DFT results

[optB88-vdW//rev-vdW-DF2] reaction NH₃* → NH₂* + H* on Ru(0001) precovered with 1.3 COD per nm², 1.59 nm² cell, cod: 1,5-cyclooctadiene (remark: not checked against measurements): reaction energy with each species adsorbed separately = -0.20 eV
[r²SCAN-D4//ωB97X-D3(BJ)] the gas-phase ion-pair formation e⁻ + MeSH → SMe⁺ (rearranged) + H⁻ + e⁻, parent molecule: methanethiol (remark: not checked against measurements): thermodynamic threshold energy at 0 K = 10.85 eV
[HSE] O vacancy holding one H in amorphous In-Al oxide (In:Al = 2:1) (remark: a learned potential made the glass; not checked against measurements; leaves out levels buried in the valence band; some of its traps are shallow in r2SCAN, and may ionise in a larger cell): σ(occupied KS defect level) over sites, q = -1 = 0.39 eV
[r²SCAN+rVV10] amorphous Ga2O3, reaction Ga-O + HBr → Ga-Br + H-O of one molecule with one Ga-O bond, at one 1.84 Å bond picked as typical, with the attacked Ga bonded to 4 O, and the leaving O to 3 Ga at angles of 114° and 114° to the bond, in the product (remark: a learned potential made the glass; other bonds change too; the molecule falls apart with no barrier; the attacked bond doesn't fully break): net atomic charge on the attacked Ga (Bader) = 1.92 e, QTAIM charge of the leaving O atom = -1.31 e, Bader charge of the bromine from the molecule = -0.58 e, partial charge (Bader) on the transferred H = 0.66 e
[PBEsol on r²SCAN+rVV10 geometries] shorted capacitor of monoclinic (P21/c) Hf0.5Zr0.5O2 (001) between RuAl(110) electrodes, 8 cation planes thick, ordered alloy, clamped to the polar phase's lattice, twofold axis a along the polar phase's long axis, CsCl-type RuAl strained to fit the film, abrupt single-domain model (remark: not checked against measurements): energy measured from that of the same MIM capacitor with a polar film = -38 meV per formula unit, two-interface and field contribution to the energy versus the polar capacitor = 0.10 J/m2
[r²SCAN] amorphous In-Ga-Zn oxide (In:Ga:Zn = 1:4:1), O atom (bonded to 1 In and 2 Ga; 3.76 Å from the defect) at an O vacancy holding one H (charge +1; as H on metal; the missing O was bonded to 1 In and 2 Ga; nearest metals Ga at 2.1 Å, In at 2.5 Å, Ga at 2.6 Å, Ga at 3.2 Å and Ga at 3.4 Å) (remark: not checked against measurements; a learned potential made the glass; without the cell's charged background, about 0.2 eV higher per unit of positive charge; with the core hole its sign may differ): O 1s binding energy shift without final-state effects, relative to the O average in the defect-free film = 0.24 eV, initial-state ΔBE(O 1s) vs. the same atom without the defect = 0.14 eV
[RPBE at r²SCAN's lattice] ordered Hf₀.₅Zr₀.₅O₂ [Pc], C_O-Si_Hf complex, polar orthorhombic phase, Hf and Zr in alternate (001) planes, charge +2, at a 4-fold site of O, C1 symmetry, local vibrational mode: the highest of 3 (remark: its lab check passed, but had no case like this): harmonic wavenumber ν̃ = 985 cm-1
[r²SCAN] indium zinc oxide (amorphous, 5 In per 1 Zn), O atom (bonded to 3 In; 3.75 Å from the defect) at interstitial H (charge -1; as H on metal; nearest metals In at 1.8 Å, In at 2.1 Å, In at 2.8 Å, In at 3.1 Å and In at 3.2 Å) (remark: not checked against measurements; a learned potential made the glass; usually not the lowest form at this charge; without the cell's charged background, about 0.2 eV higher per unit of positive charge; with the core hole its sign may differ): O 1s binding energy shift without final-state effects, relative to the O average in the defect-free film = 0.09 eV, initial-state ΔBE(O 1s) vs. the same atom without the defect = -0.04 eV
[GGA-PBEsol] Eu-doped polar orthorhombic ZrO₂ (Pca2₁) with Eu on 12.5% of cation sites and charge-compensating vacancies on 3.12% of O sites, cell and ions relaxed to zero stress, single Zr₂₈Eu₄O₆₂ SQS cell (remark: a more distorted form of the stress-free polar phase is lower): average clamped static dielectric constant = 28.2, static dielectric constant along the long a axis at fixed strain = 22.1, constant-strain static dielectric constant, b-axis component = 28.2, κ along the polar axis c (static, fixed strain) = 34.2
[r²SCAN] indium zinc oxide (amorphous, 2 In per 1 Zn), In atom (with a share of the trapped electrons; neighbours O at 2.09, 2.15, 2.21 and 2.34 Å; nearest metal Zn at 2.93 Å; 2.01 Å from the defect) at an O vacancy (charge 0; the missing O was bonded to 4 In; nearest metals In at 2.0 Å, In at 2.0 Å, In at 2.5 Å, In at 2.6 Å and In at 3.3 Å) (remark: such values missed their lab check, which had only other elements; a learned potential made the glass; it may ionize in a larger cell; includes a lasting rearrangement of the glass): indium-115 quadrupolar coupling C_Q = 109 MHz, EFG asymmetry parameter η = 0.51
[harmonic transition-state theory on r²SCAN+rVV10//rev-vdW-DF2] elementary step SiHCl₃* → SiHCl₂* + Cl* on the Si termination of NbSi₂(10-12) at 16.9 nm⁻² Nb precoverage, supercell area of 1.53 nm² (remark: the same calculation in rev-vdW-DF2 missed its lab check on clean surfaces' barriers; the surface itself rearranges; the layer rearranges into a lower form than its reference; an adsorbed state may be short-lived; it may split as it lands; counts from the reactant's rearranged layer; the layer is metastable; the path may rise further; only an estimate, as no saddle converged; may be too fast, as any rise to the separated fragments isn't counted; a reactant or product has no intact minimum): log₁₀ of the forward rate constant k_f (s⁻¹) at 200 °C = 9.5, log₁₀ of the forward rate constant k_f (s⁻¹) at 300 °C = 10.0, log₁₀ of the forward rate constant k_f (s⁻¹) at 400 °C = 10.3
[GGA-PBEsol] Sn_Cu substitutional defect at the θ-CuAl₂ (211) twin interface, with 1.36 solute atoms per square nanometre (remark: not checked against measurements; may include another fault beside the boundary; a lower, rearranged form isn't counted): segregation energy relative to the equivalent site in bulk CuAl₂ (negative if bound), most stable site = -0.38 eV
[collision-limit rate theory on ωB97M-V//ωB97X-D3(BJ)] gas-phase proton-transfer reaction TaH₃I₂ + H₂ → TaH₄I + HI (remark: this method missed its lab check on rates; no saddle was found, and the real rate may be far lower): log₁₀ of an upper limit to the reaction efficiency per collision at 100 °C in the high-pressure limit = -23.2, log₁₀ of an upper limit to the reaction efficiency per collision at 200 °C in the high-pressure limit = -18.2, log₁₀ of an upper limit to the reaction efficiency per collision at 300 °C in the high-pressure limit = -14.9, log₁₀ of an upper limit to the reaction efficiency per collision at 400 °C in the high-pressure limit = -12.6
[r²SCAN] dinickel silicide [Pnma], Zr_Si center (remark: not checked against measurements): solution energy of Zr relative to bulk Zr and bulk Si = 1.30 eV
[ωB97X-D3(BJ)] gaseous SiBr(N(CH3)2)3: μ_tot = 2.69 D
[LDA] Zn-doped polar orthorhombic ZrO₂ (Pca2₁) with Zn on 3.12% of cation sites and charge-compensating vacancies on 1.56% of O sites, (111) film with ε_xx = ε_yy = +2% in the film plane, one Zr₃₁ZnO₆₃ SQS supercell, all polar units switched together via the tetragonal phase (remark: not checked against measurements): switching barrier E_b = 12.4 meV per formula unit, ΔE between final and initial polarization states, E_final − E_initial, with dopants kept on their original sites = 4.5 meV per formula unit, spontaneous polarisation along c, taken as half the switched charge = 45.7 μC cm⁻²
[HSE06 ΔSCF on r²SCAN+rVV10 geometries] hydroxylated (-111) face of monoclinic-phase ZrO₂ bearing 4.5 bridging OH groups per square nanometer, surface Zr atom (bonded to 6 O, and to N of the adsorbate; 1.5 Å below the adsorbate-free surface's top heavy atom) beside the adsorbed product of the step O-Hf(NMe2)3* + H2O → O-Hf(NMe2)2(OH)* + HNMe2 (earlier: Hf(NMe2)4 binds at O-H and loses NMe2 as HNMe2), adsorption density 0.75 nm⁻² (remark: its lab check passed, but had no case like this; its calibration, in a metal, may not carry over; the product may have lower forms; less sure for a transition metal in a compound): binding energy E_b of the zirconium 3d5/2 level with respect to the vacuum level of the surface without adsorbates (calibrated to one measured line) = 186.06 eV
[r²SCAN+rVV10] a shorted capacitor of polar (Pca21) ZrO2 (001) between Ru(0001) electrodes, 8 cation planes thick, hcp Ru strained to fit the film, abrupt single-domain model, polarization counted from cubic fluorite, polarized from bottom to top, with one O moved from the film's outermost layer into the electrode at the bottom interface, one per 80 Å², neutral cell, planes counted from the interface that the polarization points away from (remark: not checked against measurements; the electrode is strained by up to 5.5%): DOS(E_F) of cation plane 1 = 0.055 per eV per cation, DOS(E_F) of cation plane 2 = 0.0033 per eV per cation, DOS(E_F) of cation plane 3 = 0.00019 per eV per cation, DOS(E_F) of cation plane 4 = 1.6e-05 per eV per cation, DOS(E_F) of cation plane 5 = 4.5e-05 per eV per cation, DOS(E_F) of cation plane 6 = 0.00052 per eV per cation
[one-shot HSE06 on r²SCAN+rVV10 orbitals and geometries] free-standing SnO₂(110) thin film (rutile, P42/mnm, 6 cation layers), 2×1 cell with bare faces: 1 Ge substituted for Sn, 43 Å² cell, dopant layer = outermost cation layer (remark: the same calculation in r2SCAN+rVV10 missed its lab check): ΔE_seg(Ge) relative to the middle of the film, < 0 if favorable = -0.136 eV per Ge
[HSE] C on O's site with added H near the interface of amorphous SiO2 on amorphous InGaZnO4 (model 2), 6.6 Å into the amorphous InGaZnO4 from interface 1 (remark: one site in one model; this method missed its lab check): isotropic C-13 hyperfine coupling of the atom with the most spin at charge state +2 = 57.5 MHz
[B3LYP-D4/C-PCM] the first transition state in the aqueous cleavage of the Si-N bond of Si(OH)3-NHSiH3 (a cluster model of silicon nitride) by F⁻, 2 further explicit waters, etchant at 1 mol/L, associative path; at this point: Si-F forms: Si–N distance to the leaving group = 1.715 Å, imaginary frequency (absolute value) = 119 cm-1, internuclear distance of the nascent Si–F bond = 2.232 Å, angle between the forming bond and the leaving-group bond = 80 degrees
[HSE06-D3(BJ) on r²SCAN+rVV10 geometries] SnSSe on SnSe₂ with the Se plane at the interface (Se-Sn-S upward), AbC CbA stacking, stacking listed bottom to top, anions in uppercase, layers strained to a common in-plane lattice constant (remark: not checked against measurements; sensitive to the layer spacing, which this method didn't relax): stacking energy with respect to AbC AcB = 138.36 meV per unit cell
[RPBE on rescaled r²SCAN geometries] Ni₂Al₃ [P-3m1], V_Ni–F complex, F neighboring 2 Al, incl. Ni vacancy formation, μ_F from HF with H₂ as product, μ_Ni from pure Ni (remark: not checked against measurements): solution energy without ZPE correction = 1.57 eV, solution energy including r2SCAN zero-point energy = 1.51 eV
[r²SCAN on r²SCAN+rVV10 geometries] amorphous SiO₂ with surface densities of 2.1 OSi(CH3)3 and 2.1 OH per nm², intact adsorbed HfCl4, adsorption density 0.69 nm⁻² (remark: one small patch, and a learned potential made the glass; the surface is metastable, as it has a lower form): vacuum level (VL) shift due to the adsorbate, referenced to the adsorbate-free surface = 0.68 eV